First-principles data

Compound; Space group; Functional; Result; experimental value
potassium tantalum sulfide (KTa2S4); P2/m; r2SCAN+rVV10; "mass per unit volume 5.59 g/cm³; formation energy with respect to competing phases 129 meV atom⁻¹; cohesive energy 5.54 eV/atom; total DOS at the Fermi energy 0.43 per eV per atom"; -
LuAlCO; P63mc; DFT-r2SCAN; "mass per unit volume 7.52 g/cm³; formation energy with respect to competing phases -1 meV atom⁻¹; cohesive energy 6.48 eV/atom"; -
La2OSeF2; R-3m; r2SCAN+rVV10; "mass per unit volume 6.21 g/cm³; formation energy with respect to competing phases 12 meV atom⁻¹; cohesive energy 6.43 eV/atom"; -
NaAlO2; I-42d; DFT-r2SCAN; mass per unit volume 2.79 g/cm³; NaAlO2 (β, Pna21): density 2.693 g/cm³
TlAgS; Pnma; DFT-r2SCAN; "mass per unit volume 7.84 g/cm³; formation energy with respect to competing phases 13 meV atom⁻¹; cohesive energy 2.92 eV/atom"; -
calcium zinc nitride (Ca2ZnN2); I4/mmm; DFT-r2SCAN; "mass per unit volume 3.61 g/cm³; cohesive energy 3.91 eV/atom"; -
lutetium gold scandium oxide (LuAu2ScO4); P2/m; DFT-r2SCAN; "mass per unit volume 9.58 g/cm³; formation energy with respect to competing phases 47 meV atom⁻¹; cohesive energy 5.73 eV/atom"; -
Hf3N2S; R-3m; DFT-r2SCAN; "mass per unit volume 12.28 g/cm³; cohesive energy 6.99 eV/atom; total DOS at the Fermi energy 0.095 per eV per atom"; -
cotunnite-type calcium chloride; -; r2SCAN+rVV10; "mass per unit volume 2.72 g/cm³; formation energy with respect to competing phases 33 meV atom⁻¹; cohesive energy 4.39 eV/atom"; "CaCl2 (Pnnm): cohesive energy 296.2 kcal/mol (298 K); CaCl2 (hydrophilite, Pnnm): density 2.15 g/cm³"
RbAsH2; Pc; DFT-PBEsol; mass per unit volume 3.38 g/cm³; -
Mg2ThSiN4; I-42m; DFT-r2SCAN; "mass per unit volume 6.19 g/cm³; formation energy with respect to competing phases 112 meV atom⁻¹; cohesive energy 5.45 eV/atom"; -
ThB2C2; I4/mcm; DFT-r2SCAN; "mass per unit volume 8.27 g/cm³; formation energy with respect to competing phases 30 meV atom⁻¹; cohesive energy 7.15 eV/atom; total DOS at the Fermi energy 0.24 per eV per atom"; -
BaPb3 intermetallic; Pm-3m; DFT-PBE; "mass per unit volume 9.25 g/cm³; formation energy with respect to competing phases 10 meV atom⁻¹; cohesive energy 3.05 eV/atom; total DOS at the Fermi energy 0.26 per eV per atom"; BaPb3 (Mg3In type, R-3m): density 9.62 g/cm³ (single crystal, X-ray density, single-crystal X-ray diffraction)
thorium cadmium telluride (Th2CdTe); Fm-3m; DFT-PBEsol; "mass per unit volume 10.65 g/cm³; total DOS at the Fermi energy 1.08 per eV per atom"; -
indium disilicate; C2/m; DFT-r2SCAN; "mass per unit volume 5.01 g/cm³; formation energy with respect to competing phases -21 meV atom⁻¹; cohesive energy 5.60 eV/atom"; density 5112 kg/m³
lanthanum nickel nitride (La2NiN); Cmcm; DFT-r2SCAN; "mass per unit volume 7.11 g/cm³; formation energy with respect to competing phases 6 meV atom⁻¹; cohesive energy 5.21 eV/atom; total DOS at the Fermi energy 0.50 per eV per atom"; -
delta-Lu6UO12; -; DFT-r2SCAN; "mass per unit volume 9.69 g/cm³; formation energy with respect to competing phases -15 meV atom⁻¹; cohesive energy 7.25 eV/atom"; -
TlBi intermetallic; P4/mmm; r2SCAN+rVV10; "mass per unit volume 11.10 g/cm³; formation energy with respect to competing phases 31 meV atom⁻¹; cohesive energy 2.44 eV/atom; total DOS at the Fermi energy 0.51 per eV per atom"; -
Na3MoO4Cl; P4/nmm; DFT-r2SCAN; "mass per unit volume 2.98 g/cm³; formation energy with respect to competing phases 1 meV atom⁻¹; cohesive energy 4.60 eV/atom"; -
SrMg2Sb2; P-3m1; r2SCAN+rVV10; "mass per unit volume 4.20 g/cm³; formation energy with respect to competing phases -121 meV atom⁻¹; cohesive energy 3.16 eV/atom"; density 4.2 g/cm³ (Al2CaSi2 type, X-ray density)
calcium copper silicide (CaCuSi); P-6m2; DFT-r2SCAN; "mass per unit volume 3.64 g/cm³; formation energy with respect to competing phases 14 meV atom⁻¹; cohesive energy 3.97 eV/atom; total DOS at the Fermi energy 0.46 per eV per atom"; -
palladium selenide (Pd4Se); P-421c; DFT-r2SCAN; "mass per unit volume 10.60 g/cm³; formation energy with respect to competing phases -8 meV atom⁻¹; cohesive energy 3.96 eV/atom; total DOS at the Fermi energy 0.45 per eV per atom"; density 10.74 g/cm³ (pycnometry)
potassium silver magnesium fluoride (KAgMg2F6); I-42m; DFT-r2SCAN; "mass per unit volume 4.20 g/cm³; cohesive energy 4.41 eV/atom"; -
Na6H2TeS; Fm-3m; DFT-r2SCAN; "mass per unit volume 2.61 g/cm³; formation energy with respect to competing phases 48 meV atom⁻¹; cohesive energy 2.43 eV/atom"; -
CaAuSn; F-43m; DFT-r2SCAN; "mass per unit volume 7.57 g/cm³; formation energy with respect to competing phases 89 meV atom⁻¹; cohesive energy 3.63 eV/atom; total DOS at the Fermi energy 0.69 per eV per atom"; -
Rb2Pt3Se4; Fmmm; r2SCAN+rVV10; "mass per unit volume 7.41 g/cm³; formation energy with respect to competing phases 14 meV atom⁻¹; cohesive energy 4.19 eV/atom"; -
ZnP4O11; P21/c; DFT-r2SCAN; "mass per unit volume 2.93 g/cm³; formation energy with respect to competing phases -6 meV atom⁻¹; cohesive energy 5.07 eV/atom"; -
Ba2CuAsF2; R3m; DFT-r2SCAN; "mass per unit volume 5.55 g/cm³; formation energy with respect to competing phases 54 meV atom⁻¹; cohesive energy 4.59 eV/atom"; -
BaSbH; P21/m; DFT-r2SCAN; "mass per unit volume 4.76 g/cm³; formation energy with respect to competing phases 122 meV atom⁻¹; cohesive energy 3.01 eV/atom; total DOS at the Fermi energy 0.07 per eV per atom"; -
ordered Na0.25Li0.75I; P3m1; r2SCAN+rVV10; "mass per unit volume 3.49 g/cm³; formation energy with respect to competing phases 26 meV atom⁻¹; cohesive energy 2.84 eV/atom"; -
IrIBr2; C2/m; r2SCAN+rVV10; "mass per unit volume 7.02 g/cm³; formation energy with respect to competing phases 2 meV atom⁻¹; cohesive energy 3.33 eV/atom"; -
MgPdSn intermetallic; P63mc; DFT-r2SCAN; "mass per unit volume 7.03 g/cm³; formation energy with respect to competing phases 90 meV atom⁻¹; cohesive energy 3.48 eV/atom; total DOS at the Fermi energy 0.35 per eV per atom"; -